Computed values

[hybrid DFT (HSE06)] monoclinic As4Ga2Sr3 [C2/m, monoclinic]: V/N = 28.1 Å3/atom
[DFT (PBEsol)] tetragonal ordered In0.75Ga0.25As [P-4m2, tetragonal], cell parameters taken from In3GaSb4 (remark: without LO-TO splitting): top zone-centre optical mode = 189 cm-1
[DFT (r2SCAN)] trigonal AgCdLiO2 [P3m1, trigonal]: V/N = 13.1 Å3/atom
[DFT (r2SCAN)] rhombohedral Al2CO (aluminum monoxycarbide) [R-3m, rhombohedral], under biaxial strain of +1% in the (11-20) plane: V/N = 10.0 Å3/atom